Formula; Space group; System; Theory; Remark; Result
4H-SiC; P63mc; Al on Si's site, on the 2b site with 4 C neighbours at a mean 1.89 Å, with the pure elements as reservoirs; rev-vdW-DF2 with HSE06 band edges; not checked against measurements; "midgap formation energy 0.77 eV; defect charge state q (EF at midgap) -1 e"
diamond cubic Si; -; In–H complex (In_Si–Hᵢ), charge 0, C1 but nearly Cs symmetry, atom: the defect's H, with 1 Si and 1 In as neighbours; DFT (r2SCAN); -; "on-site force constant along the stiffest axis (all other atoms fixed) 18.7 eV/Å²; middle eigenvalue of the on-site force-constant matrix with all other atoms held fixed 1.45 eV/Å²; smallest eigenvalue of the on-site force-constant matrix with all other atoms held fixed 0.36 eV/Å²; harmonic ZPE(H) − ZPE(D) 56 meV"
Al₂Pd; Fm-3m, no. 225; r2SCAN-relaxed structure; DFT (r2SCAN); -; "specific Sharvin conductance, (001) plane 0.962 ×10¹⁵ S/m²; specific Sharvin conductance, (110) plane 0.923 ×10¹⁵ S/m²; specific Sharvin conductance, (111) plane 0.974 ×10¹⁵ S/m²"
m-HfO₂ (011) slab in vacuum (P21/c, 8 cation layers); -; H₂O adsorbed on both faces, 4 per 37 Å² on each; r²SCAN+rVV10; not checked against measurements; "⟨M–O⟩ bond length of 3-coordinated surface O atoms 2.08 angstrom; average Bader charge of surface O_3c -1.30 e; average M–OH bond length for surface OH coordinated to 1 cation 2.10 angstrom; mean Bader charge qB of surface OH ligands bound to 1 metal centre -0.69 e; average bond length d_avg between surface OH and its 2 coordinating cations 2.10 angstrom; average Bader charge of surface OH bonded to 2 cations -0.67 e"
TiSi₂; Fddd, no. 70; Ti-site Ru at a (001) planar stacking fault (SF), 1/4[110] translation, with b the shortest axis and c the longest; DFT (r2SCAN); not checked against measurements; segregation energy at the site closest to the fault plane (negative = bound) -0.146 eV
monoclinic ZrO₂; -; H–H complex (Hᵢ–Hᵢ), charge -1, spin 1/2, about C1 symmetry, nucleus: Zr with 7 O at 2.06 to 2.28 Å, 3.32 Å from the atom with the most spin; r²SCAN on HSE06 geometries; "not checked against measurements; this charge is never the stable one"; CQ(⁹¹Zr) -21.7 MHz
reaction Ru(acac)2* → Ru(CH3C(O)CC(CH3)O)(acac)* + H* on Ru/Si-terminated CsCl-type RuSi(110); -; acac: acetylacetonate; optB88-vdW//rev-vdW-DF2; the same calculation in rev-vdW-DF2 missed its lab check; forward activation barrier from the adsorbed reactant 2.20 eV
amorphous InGaZnO₄ generated with a cooling rate of 3 K/ps; -; "O atom (bonded to 1 In and 2 Ga; 2.94 Å from the defect) at an O vacancy (charge 0; the missing O was bonded to 1 In, 1 Ga and 2 Zn; nearest metals Ga at 1.7 Å, Zn at 1.7 Å, In at 2.6 Å, Zn at 2.8 Å and Ga at 3.7 Å)"; HSE06 on r²SCAN geometries; "such values missed their lab check; a learned potential made the glass"; C_Q (e²qQ/h) of ¹⁷O 5.80 MHz
yttrium-doped Hf₀.₅Zr₀.₅O₂ in the polar Pca2_1 phase, Y on 6.25% of cation sites with compensating V_O on 1.56% of O sites; -; fully relaxed, single Hf₁₅Zr₁₅Y₂O₆₃ SQS; DFT (PBEsol); not checked against measurements; theoretical Eg (counting any defect levels) 3.39 eV
indium zinc oxide (amorphous, 2 In per 1 Zn); -; "Zn atom (neighbours O at 2.03, 2.04, 2.08 and 2.20 Å; H at 1.74 Å; nearest metal Zn at 2.87 Å; 1.74 Å from the defect) at an O vacancy holding one H (charge +1; as H on metal; the missing O was bonded to 2 In and 2 Zn; nearest metals In at 2.1 Å, Zn at 2.2 Å, Zn at 2.6 Å, In at 2.6 Å and Zn at 3.3 Å)"; HSE06 ΔSCF on r²SCAN geometries; "not checked against measurements; a learned potential made the glass; without the cell's charged background, about 0.2 eV higher per unit of positive charge"; core-electron binding energy shift ΔCEBE of Zn 2p from the Zn mean in the defect-free film -0.01 eV
otherwise clean AlN(11-20); -; "reaction NH2* → NH* + H* (decomposition of an adsorbed fragment; the group's H moves to a surface N atom that is three or more bonds from its site, and its N atom bonds to a surface Al atom that is two bonds from its site) at two bonded surface atoms (Al-NH2 and N-H), 1.07 nm² cell"; RPBE//r²SCAN+rVV10; r2SCAN+rVV10 missed its lab check on barriers; "energy barrier 1.79 eV; reverse barrier height 0.19 eV"
Na/1H-WS₂ monolayer with one upper-face S monovacancy (one Na atom, no substrate); -; -; r²SCAN+rVV10; not checked against measurements; "Eb(top→bottom) through the sheet, referenced to the landing site 8.64 eV; energy barrier for penetration through the sheet from below, measured from the landing site 8.28 eV"
aqueous cleavage of the Si-O bond of Si(OH)2-O in the ring Si(OH)2O(SiH2O)4 (a cluster model of SiO2) by HF; -; plus 3 explicit H2O, etchant conc. 1 M, proceeding associatively; ωB97M-V/C-PCM//B3LYP-D4; this method missed its lab check; "Gibbs free energy barrier at 25 °C (largest rise from the reactants or any preceding minimum) 55.4 kJ mol⁻¹; log₁₀(k_TST/s⁻¹) per bond (25 °C, [etchant] = 1 M) 3.1"
half-cell reaction [VOF₂(HF)(H₂O)₂]⁺ + H⁺ + e⁻ → [VF₃(H₂O)₃]⁺ in water; -; -; ωB97M-V/C-PCM//B3LYP-D4 with no outer waters; the same calculation in ωB97M-V/SMD missed its lab check; standard reduction potential on the SHE scale 1.64 V
dissociative electron attachment to gas-phase VOF yielding O⁻ and VF; -; -; PBE0-D3(BJ)//ωB97X-D3(BJ); not checked against measurements; thermodynamic energy threshold E_thr at 0 K 4.78 eV
the reaction CH3CHCH* → CH3CCH* + H* on Si-terminated TaSi2(10-12); -; -; optB88-vdW//rev-vdW-DF2; not checked against measurements; reaction energy for separately adsorbed reactants and products -0.02 eV
gas-phase dissociative electron attachment e⁻ + MoOCl(OiPr) → MoOCl + OiPr⁻; -; -; PBE0-D3(BJ)//ωB97X-D3(BJ); not checked against measurements; thermodynamic energy threshold E_thr at 0 K 2.46 eV
aluminum cluster containing 4 atoms, supported on cobalt(0001); -; best structure from the search, no reaction with the substrate; RPBE; "the same calculation in r2SCAN+rVV10 missed its lab check; a larger cell may hold a lower, longer shape"; "energy gain per atom on clustering of isolated adatoms (positive if clustering is favourable) 0.33 eV; reaction energy for cluster(N) → cluster(N−1) + isolated adatom, all adsorbed 0.35 eV; ΔE per atom relative to bulk metal -0.29 eV; average binding energy per atom of the supported cluster, free-atom reference (positive = bound) 3.45 eV; fragmentation energy into adsorbed clusters of 2 and 2 atoms 0.74 eV"
W (110), bare; -; "reaction SiH(NMe2)3 → Si(NMe2)3* + H* (SiH(NMe2)3 = tris(dimethylamino)silane) at a full inhibitor layer of aniline (bound by aniline → C6H6N* + ½ H2; 2.0 per nm²), A = 1.48 nm², P = 10 Pa"; transition-state theory on r²SCAN+rVV10; "not checked against measurements; assumes that the H is carried off; its electronic state is in doubt; with estimated vibrations"; "common logarithm of the net per-site reaction rate in s⁻¹ at 150 °C, competition from other reactions ignored 0.9; common logarithm of the net per-site reaction rate in s⁻¹ at 250 °C, competition from other reactions ignored -0.1; common logarithm of the net per-site reaction rate in s⁻¹ at 350 °C, competition from other reactions ignored -0.7"
Al(Me-amd)(CH₃)₂ surface species on Al/Co-terminated CoAl(110); -; Me-amd: N,N'-dimethylacetamidinate; optB88-vdW//rev-vdW-DF2; "the same calculation in rev-vdW-DF2 missed its lab check on binding energies; a bond is so stretched that an adsorbate may be little more than its pieces"; "harmonic-oscillator adsorption free energy at 10 Pa, 200 °C -0.28 eV; harmonic-oscillator adsorption free energy at 10 Pa, 300 °C 0.05 eV; harmonic-oscillator adsorption free energy at 10 Pa, 400 °C 0.38 eV"
amorphous In-Ga oxide (In:Ga = 1:2); -; "Ga atom (neighbours O at 1.80, 1.90, 1.96 and 2.24 Å; nearest metal Ga at 2.68 Å; 1.64 Å from the defect) with the most spin in its sphere at an O vacancy (charge +1; the missing O was bonded to 3 Ga; nearest metals Ga at 1.6 Å, Ga at 1.9 Å, Ga at 2.2 Å, In at 3.2 Å and Ga at 3.7 Å)"; HSE06 on r²SCAN geometries; "not checked against measurements; a learned potential made the glass; this method's Ga and In couplings were 30 to 70% too small in two measured radicals; the isotropic part lacks core polarization; this form is never the stable one in HSE06"; "isotropic hyperfine parameter for ⁶⁹Ga 1526 MHz; smallest-magnitude principal value of the ⁶⁹Ga hyperfine tensor 1466 MHz; ⁶⁹Ga hyperfine tensor eigenvalue of second-largest magnitude 1467 MHz; ⁶⁹Ga hyperfine coupling Azz (largest-magnitude principal value) 1645 MHz"
the reaction RuCl2(CO)3* + H* → RuCl(CO)3* + HCl* on Al-terminated RuAl(100); -; -; optB88-vdW//rev-vdW-DF2; this method puts whole depositions too far uphill; reaction energy for separately adsorbed reactants and products 1.31 eV
rutile GeO₂; P4₂/mnm, no. 136; Ag-for-Ge substitution (AgGe), minimum-energy configuration at every charge state; DD-r²SCAN; not checked against measurements; "E(+1/0) - E_VBM 1.35 eV; d(ET − EV)/dp, +1/0 level 18 meV/GPa; pressure coefficient of EC − ε(+1/0) 34 meV/GPa"
Re on Ag(111) in pseudomorphic registry; -; -; r²SCAN+rVV10; this method missed its lab check on wetting; "formation energy per atom of monolayer 1 relative to the unstrained bulk metal (negative = wetting) 2.31 eV; ΔEf (ML 2) per atom vs. unstrained bulk metal -0.77 eV; ΔEf (ML 3) per atom vs. unstrained bulk metal 0.50 eV; change in surface energy on adding the first monolayer, relative to the bulk metal 5.13 J/m²; first-layer binding energy per atom with respect to isolated gas-phase atoms (positive if bound) 5.65 eV; energy per film atom to move the first monolayer from on top of the substrate to just below its top layer -0.44 eV"